Cd2 Mg1 Se2 Te1 in P3m1, neutral interstitial H, pure-element reservoirs, 24-atom supercell by HSE06 (remark: doubtful: it includes the strain energy of another functional's geometry) => formation enthalpy 2.27 eV
C1 Co1 Rh2 Sc1 in P4/mmm, Cu dopant on a Rh site, substituted fraction x = 1/12 by r2SCAN+SOC => electronic density of states near the Fermi level (within about 0.4 eV) 0.426 states/eV per atom
As4 Mo1 P4 Ta3 in Cm by r2SCAN => unit-cell edge length a 9.070 Å, unit-cell edge length b 3.363 Å, length of lattice vector c 13.29 Å
Au8 Nb1 Ti1 in P4/m by SevenNet-l3i5 (machine-learned potential) => polycrystalline shear wave velocity 1.038 km/s, Debye temperature from elastic constants 135.0 K
Al8 In1(0 0 1) surface in I4/mmm, 4.0 Å thin film by PBEsol => E_surf 1.00 J m-2
Pd4 Sb4 Ti3 in I-42m by HSE06 => crystallographic density Dx 7.662 g cm⁻³, mean nearest-neighbour distance 2.615 Å, unit-cell edge length a 6.148 Å, length of lattice vector c 12.11 Å, average nearest-neighbor distance around Ti (CN = 4) 2.610 Å
Cl3 H1 Mn1 in P-1 by SOGGA (remark: not the ground state; doubtful: it includes the strain energy of another functional's geometry) => enthalpy of formation -0.82 eV atom⁻¹
K1 Tl1 in Cmce by TM => calculated energy of the lowest unoccupied state relative to the highest occupied state 0.125 eV
B2 Ni1 Ti2 in P4/mbm, Cu dopant on a Ni site, substituted fraction x = 1/8 by r2SCAN+rVV10 => substitutional energy 0.90 eV
Cd3 S4 Se2 Zn3(1 0 0) surface in C2, 6.0 Å thin film by r2SCAN+SOC (remark: doubtful: it includes the strain energy of another functional's geometry) => E_surf 0.45 J m-2
Pd6 Pt2 V1 in Fmmm by PBEsol => volume per atom 14.4 Å3/atom
Cd3 S5 Se3 Zn5 in Cm, neutral Cd-on-Zn antisite defect (site 3 of 5), pure-element reservoirs, 32-atom supercell by r2SCAN+D3(BJ)-ATM => formation enthalpy 0.33 eV
Sn3S4Se2, neutral Se vacancy in a sheet, 27-atom cell by PBEsol+D3(BJ) => ionization potential 5.76 eV
Bi1 Fe1 O4 in Cmmm by PBEsol => electronic density of states near the Fermi level (within about 0.4 eV) 0.453 states/eV per atom, spin polarisation in the vicinity of the Fermi level -42.21 %, maximum spin magnetic moment on a single atom 2.186 Bohr magnetons
TiIr8 in I4/mmm, (110) surface, 5.7 Å film by PBEsol => E_surf 3.12 J m-2
Bi4 Mg1 O8 in P1, As dopant on a Bi site (site 3 of 4), substituted fraction x = 1/8 by r2SCAN0 (remark: doubtful) => calculated largest Eg near the Fermi energy 3.233 eV